Crystal & Symmetry & System & Functional & Result \\
\hline
Ti$_{5}$Rh$_{4}$Cu & P4/mmm & - & r²SCAN & lowest optical phonon at the zone centre (negative if imaginary) 55.69 cm⁻¹ \\
CdAg$_{2}$SiS$_{2}$Se$_{2}$ & Fmm2 & - & PET-OMAD-S (machine-learned potential) & lowest optical phonon at the zone centre (negative if imaginary) 29.02 cm⁻¹; mean lattice thermal conductivity at 300 K 0.575 W/(m K); mean lattice thermal conductivity at 300 K with a single isotope of each element 0.580 W/(m K) \\
TlScLi$_{2}$S$_{2}$Se$_{2}$ & P1 & -0.75% uniaxial deformation along [010] & HSE06 & lowest optical phonon at the zone centre (negative if imaginary) 66.02 cm⁻¹ \\
Al$_{2}$GaMgSr & Imm2 & - & PBEsol & lowest optical phonon at the zone centre (negative if imaginary) 106.2 cm⁻¹; electron-phonon coupling constant λ 0.258; electrons' mean free path at 300 K 14.19 nm \\
SrZnSO5 & C2/c & - & HSE06 & lowest optical phonon at the zone centre (negative if imaginary) -290.5 cm⁻¹ \\
GaFe$_{2}$Ti$_{3}$ & P4/mmm & - & r²SCAN & lowest optical phonon at the zone centre (negative if imaginary) 100.9 cm⁻¹ \\
Al3BNP3 & Cm & - & MACE-MPA-0 (machine-learned potential) & lowest optical phonon at the zone centre (negative if imaginary) 107.5 cm⁻¹ \\
V$_{3}$HfN$_{2}$ & Amm2 & - & r²SCAN & lowest optical phonon at the zone centre (negative if imaginary) -70.08 cm⁻¹ \\
ordered PbSe$_{0.8}$Te$_{0.2}$ & R$\bar{3}$m & P = 4 GPa & PET-MAD-S 1.6 (machine-learned potential) & lowest optical phonon at the zone centre (negative if imaginary) 34.43 cm⁻¹ \\
rutile tin dioxide & - & -3% uniaxial deformation along [001] & r²SCAN & lowest optical phonon at the zone centre (negative if imaginary) 110.9 cm⁻¹ \\
TeAsI & P6$_{3}$mc & - & rVV10 & lowest optical phonon at the zone centre (negative if imaginary) 22.18 cm⁻¹ \\
Zn$_{5}$Be$_{3}$S$_{7}$Se & P3m1 & - & r²SCAN & lowest optical phonon at the zone centre (negative if imaginary) 36.81 cm⁻¹; lattice thermal conductivity across the c axis at 300 K 14.06 W/(m K); lattice thermal conductivity along the c axis at 300 K 9.236 W/(m K); mean lattice thermal conductivity at 300 K with a single isotope of each element 13.09 W/(m K) \\
Ga$_{2}$Ag$_{2}$Sc & I4/mmm & - & HSE06 & lowest optical phonon at the zone centre (negative if imaginary) 78.56 cm⁻¹ \\
Hg$_{4}$BeSSe$_{4}$ & R3m & - & PBEsol & lowest optical phonon at the zone centre (negative if imaginary) 17.64 cm⁻¹ \\
Sn$_{4}$PtIr & P4/mmm & biaxial ε$_{∥}$ = +0.8%, (001) plane & r²SCAN & lowest optical phonon at the zone centre (negative if imaginary) 84.43 cm⁻¹ \\
AlGa$_{4}$BN$_{6}$ & R3 & +2% uniaxial deformation along [0001] & r²SCAN & lowest optical phonon at the zone centre (negative if imaginary) 164.0 cm⁻¹; mean electronic relative permittivity 5.224; long-wavelength refractive index (mean over directions) 2.286; birefringence (extraordinary less ordinary index) 0.093 \\
CaLi$_{2}$Na$_{2}$P$_{2}$ & R$\bar{3}$m & - & PBEsol & lowest optical phonon at the zone centre (negative if imaginary) 134.3 cm⁻¹; mean electronic relative permittivity 7.802; long-wavelength refractive index (mean over directions) 2.793 \\
BeCdSeTe & Pmm2 & - & r²SCAN & lowest optical phonon at the zone centre (negative if imaginary) 67.20 cm⁻¹ \\
Pb2Hg4Se3S3 & P1 & - & r²SCAN & lowest optical phonon at the zone centre (negative if imaginary) 14.97 cm⁻¹ \\
CuIrSr$_{2}$N$_{2}$ & Pmmm & lattice parameters set to Ca$_{2}$IrCuN$_{2}$ values & PBEsol & lowest optical phonon at the zone centre (negative if imaginary) 85.74 cm⁻¹ \\
Al$_{2}$Au$_{2}$MgBa & P$\bar{3}$m1 & - & r²SCAN & lowest optical phonon at the zone centre (negative if imaginary) 58.22 cm⁻¹ \\
ZrRu2Si & Fm-3m & at 3 GPa & PBEsol & lowest optical phonon at the zone centre (negative if imaginary) 225.6 cm⁻¹; mean lattice thermal conductivity at 300 K 16.54 W/(m K); mean lattice thermal conductivity at 300 K with a single isotope of each element 18.60 W/(m K) \\
GaIn$_{4}$P$_{3}$Sb$_{2}$ & R3m & biaxial ε$_{∥}$ = +0.8%, (11$\bar{2}$0) plane & r²SCAN & lowest optical phonon at the zone centre (negative if imaginary) 29.31 cm⁻¹ \\
Nb$_{3}$Li$_{2}$NaO$_{6}$ & Cm & - & PET-OMAD-S (machine-learned potential) & lowest optical phonon at the zone centre (negative if imaginary) 166.4 cm⁻¹ \\
GeHf$_{2}$C$_{3}$ & P3m1 & - & r²SCAN & lowest optical phonon at the zone centre (negative if imaginary) 37.84 cm⁻¹ \\
AlNaAsH & P6$_{3}$mc & - & WC & lowest optical phonon at the zone centre (negative if imaginary) 57.93 cm⁻¹ \\
In$_{2}$Ca$_{2}$S$_{5}$ & P$\bar{3}$m1 & +1.6% (0001) biaxial strain, out-of-plane dimension fixed & rVV10 & lowest optical phonon at the zone centre (negative if imaginary) 29.69 cm⁻¹ \\
Al$_{3}$Ir$_{2}$Ca & P4/mmm & - & HSE06 & lowest optical phonon at the zone centre (negative if imaginary) 79.41 cm⁻¹ \\
Na2LiGaI4 & I4/mmm & - & HSE06 & lowest optical phonon at the zone centre (negative if imaginary) -98.84 cm⁻¹ \\
CrB-type niobium monoboride & - & biaxial ε$_{∥}$ = -0.8%, (001) plane & SevenNet-0 (machine-learned potential) & lowest optical phonon at the zone centre (negative if imaginary) 134.6 cm⁻¹ \\
GaAl2N3 & P4/nmm & +1.2% biaxial strain in the (110) plane & PBEsol & lowest optical phonon at the zone centre (negative if imaginary) 138.8 cm⁻¹; mean lattice thermal conductivity at 300 K 15.99 W/(m K); lattice thermal conductivity across the c axis at 300 K 18.26 W/(m K); lattice thermal conductivity along the c axis at 300 K 11.44 W/(m K); mean lattice thermal conductivity at 300 K with a single isotope of each element 16.05 W/(m K) \\
Ni2AuAl & P4/mmm & - & PBEsol & lowest optical phonon at the zone centre (negative if imaginary) 126.4 cm⁻¹; resistivity from phonons at 300 K (in the basal plane) 23.85 μΩ cm; resistivity from phonons at 300 K (along c) 17.02 μΩ cm; electron-phonon coupling constant λ 0.124; electrons' mean free path at 300 K 14.35 nm \\